First-principles data

Compound & Space group & Theory & Result \\
\hline
LiMgCdAlTe4 & I-4 & r2SCAN+rVV10 & density 4.47 g/cc; crystal binding energy relative to isolated atoms 3.11 eV per atom \\
monoclinic MgZrSe3 & P21/m, monoclinic & r2SCAN+rVV10 & density 4.96 g/cc; decomposition energy (negative if stable) 15 meV/atom; crystal binding energy relative to isolated atoms 4.70 eV per atom \\
BiPtS3 & C2/m & r2SCAN+rVV10 & density 6.99 g/cc; decomposition energy (negative if stable) 127 meV/atom; crystal binding energy relative to isolated atoms 3.92 eV per atom \\
tetragonal W2Mo2Mn & P4/nmm, tetragonal & r2SCAN meta-GGA & density 13.40 g/cc; decomposition energy (negative if stable) 114 meV/atom; crystal binding energy relative to isolated atoms 5.98 eV per atom; density of states at the Fermi level 0.65 per eV per atom \\